## gallium aluminum oxide Ga2Al3O8 [C2/m], S on the O site (S(O)) (site 1 of 3), substituted fraction x = 1/16
DFT-LDA results
near-Fermi-level density of states (DOS, window half-width ≈ 0.4 eV): 0.334 states/eV per atom

## CrB-type ScSi [Cmcm], Au on the Sc site (Au(Sc)), substituted fraction x = 1/14
r²SCAN results
substitution energy E_sub: 2.48 eV

## Ca6AuAg intermetallic [I4/mmm], neutral vacant Ca site (Va(Ca)) (13-fold site), 32-atom simulation cell, with respect to the elemental phases
r2SCAN+SOC results
remark: doubtful: it includes the strain energy of another functional's geometry
formation enthalpy: 1.42 eV

## cadmium tin zinc telluride CdSnZn2Te4 [C2/m], (100) slab, 13.7 Å thick layer
optPBE-vdW results
near-Fermi-level density of states (DOS, window half-width ≈ 0.2 eV): 0.169 states/eV per atom

## Pd2CuSn intermetallic [P4/mmm], neutral Sn-on-Cu antisite (Sn(Cu)), simulation box of 32 atoms
HSE results
near-Fermi-level density of states (DOS, window half-width ≈ 0.4 eV): 0.395 states/eV per atom

## Pb2SeTe [Pmn21]
r²SCAN results
mean atomic volume: 32.6 Å³/atom

## HfNbCN(11-20) [P3m1], 7.8 Å thick layer
r²SCAN results
surface energy per unit area: 3.06 J/m²

## hafnium indium antimonide Hf6In5Sb [Cmmm], Tl on the In site (Tl(In)) (site 2 of 3), substituted fraction x = 1/15
DFT-LDA results
near-Fermi-level density of states (DOS, window half-width ≈ 0.4 eV): 0.630 states/eV per atom

## Ge2Sb4Se3Te5 [R3m]
rVV10 results
arithmetic mean of the Voigt and Reuss shear moduli: 20.32 GPa
E_VRH: 51.35 GPa
C11: 75.20 GPa
C12: 24.16 GPa
C13: 24.03 GPa

## Ti5In intermetallic [P-62m]
r²SCAN results
E_f: -0.09 eV per atom

## vanadium tungsten tantalum carbide VWTaC3 [P3m1]
PET-OMAD-S (machine-learned potential) results
E_f: -0.33 eV per atom

## BaPt2AsSb(010) [P21/m], 6.9 Å thick layer
GGA-PBEsol results
computed band gap: 0.00 eV

## barium iridium rhodium boride BaIrRhB2 [I-4m2], (100) slab, 3.9 Å thick layer
MS-B86bl results
remark: doubtful
near-Fermi-level density of states (DOS, window half-width ≈ 0.2 eV): 0.553 states/eV per atom

## Bi3AsS3(010) [P21/m], 6.2 Å thick layer
HISS results
E_vac − E_CBM: 4.62 eV

## SiO2 [Pnnm], N on the O site (N(O)) (site 1 of 3), doped with 6.25% nitrogen
GGA-PBEsol results
net spin magnetic moment per cell: 1 Bohr magnetons
maximum local spin moment: 0.565 Bohr magnetons

## K2LaO6At(110) [Fm-3m], 6.1 Å thick layer
TASK results
ionization potential (IP): 5.53 eV

## Pb2SnS3 [Immm], (100) surface, 6.2 Å film
TPSS results
work function: 4.17 eV

## SnBiSbTe4, neutral Sn-on-Sb antisite (Sn(Sb)) in a sheet, 28-atom simulation cell, with respect to the elemental phases
BLYP results
remark: doubtful: it includes the strain energy of another functional's geometry
formation enthalpy: 0.05 eV

## palladium selenide Pd5Se2 [C2/c]
GGA-PBEsol results
E_f: -0.20 eV per atom

## titanium aluminum cadmium phosphide Ti6AlCdP [P-62c]
PET-OMat-S (machine-learned potential) results
arithmetic mean of the Voigt and Reuss shear moduli: 42.29 GPa
E_VRH: 112.8 GPa
max. Γ phonon freq. (computed cell): 431.2 cm^-1
alloy formation enthalpy from the P-62m parent compounds Ti6Cd2P and Ti6Al2P: 17.31 meV atom⁻¹
polycrystalline Poisson's ratio ν (Hill average): 0.334
v_L (polycrystal): 5.847 km/s

## In3Ga3AsP5 [Pm]
GGA-PBEsol results
E_f: -0.21 eV per atom

## L12 Pt3In [Pm-3m], Fe on the In site (Fe(In)), substituted fraction x = 1/8
r²SCAN results
substitution energy E_sub: 0.66 eV

## Co3CuAl2 intermetallic [P4mm], (110) slab, 5.9 Å thick layer
GGA-PBEsol results
magnetization M: 0.58 μB per atom

## lanthanum zinc tin germanide La2Zn4SnGe3 [P-4m2]
optPBE-vdW results
near-Fermi-level density of states (DOS, window half-width ≈ 0.4 eV): 0.431 states/eV per atom

## RuPdGa2 intermetallic [Fm-3m], (110) slab, 10.7 Å thick layer
r²SCAN results
computed band gap: 0.00 eV

## FeSb2O6(100) [P42/mnm], 7.0 Å thick layer
HSE results
remark: doubtful: it includes the strain energy of another functional's geometry
surface energy per unit area: 1.31 J/m²

## Pb2SnSTeSe [Cmcm]
r²SCAN results
remark: doubtful: the cells may differ in a second way, such as a distortion that only some of them made, so their differences needn't come from the stated change
computed band gap: 0.44 eV

## scandium titanium vanadium oxide Sc2TiVO6 [R3]
LDA+U results
remark: not the ground state
maximum local spin moment: 2.018 Bohr magnetons

## Sc8RuCu2 [C2/m], (110) surface, 13.4 Å film
HSE results
work function: 3.18 eV

## cotunnite HfO2, Se on the O site (Se(O)) (3-fold site), substituted fraction x = 1/16
HSE results
computed maximum bandgap in the neighbourhood of the Fermi energy: 4.085 eV
computed energy separation between the highest filled and lowest empty states: 4.085 eV
measured: undoped HfO2 (phase not stated): band gap = 5.78 eV

## double perovskite La2NiRuO6
HSE results
maximum local spin moment: 1.739 Bohr magnetons

## Pt3Ni4 intermetallic [R-3m], (11-20) slab, 6.6 Å thick layer
GGA-PBEsol results
work function: 4.97 eV